DFT results

Task: estimate the r2SCAN result for the Ni-Pd compound NiPd$_{2}$ [I4/mmm].
Answer: site moments (Ni) 1.08 μB and site moments (Pd) 0.32 μB

Task: estimate the r2SCAN result for KNpO$_{2}$(NO$_{3}$)$_{3}$ [C2/c].
Answer: site moments (Np) 0.79 μB

Task: estimate the r2SCAN+U+rVV10 result for RbMgVI6 [C2].
Answer: site moments (V) 2.01 μB

Task: estimate the r2SCAN result for the potassium zinc oxide K$_{3}$Zn$_{2}$O$_{4}$ [C2/c].
Answer: site moments (Zn) 0.08 μB

Task: estimate the r2SCAN result for the Sc-Pd-Ga compound Sc$_{4}$PdGa [Cm].
Answer: site moments (Pd) 0.05 μB

Task: estimate the r2SCAN result for the strontium titanium ruthenium oxide Sr$_{3}$Ti$_{2}$RuO$_{9}$ [P$\bar{3}$m1].
Answer: site moments (Ti) -0.04 μB and site moments (Ru) 1.12 μB

Task: estimate the r2SCAN+rVV10 result for Cs$_{2}$KCmCl$_{6}$ [Fm$\bar{3}$m].
Answer: site moments (Cm) 6.65 μB

Q: What does r2SCAN give for Fe2CoCuN [P4/mmm]?
A: The site moments (Fe) is 2.55 μB, the site moments (Co) is 1.55 μB and the site moments (Cu) is 0.06 μB.

Task: estimate the r2SCAN+rVV10 result for Rb$_{3}$PaSb$_{3}$Se$_{8}$ [R$\bar{3}$m].
Answer: site moments (Pa) 0.97 μB

Q: What does r2SCAN give for the lithium ruthenium oxide LiRuO$_{2}$ [Pnnm]?
A: The site moments (Ru) is 0.10 μB.

Task: estimate the r2SCAN+rVV10 result for C$_{14}$H$_{26}$CoO$_{6}$ [P$\bar{1}$].
Answer: site moments (Co) 2.56 μB

Task: estimate the r2SCAN+U result for Mn$_{3}$OF$_{8}$ [P$\bar{1}$].
Answer: site moments (O) -0.06 μB